Simulation summary

* Fe(SO4)2 in C2/m: r²SCAN+U+rVV10 electrons per atom (filled shells, Fe 3d) 5.6, band centre from the valence band top (filled shells, Fe 3d) -5.92 eV, electrons per atom (filled shells, S 3p) 1.2, band centre from the valence band top (filled shells, S 3p) -6.01 eV, electrons per atom (filled shells, O 2p) 4.8, band centre from the valence band top (filled shells, O 2p) -2.98 eV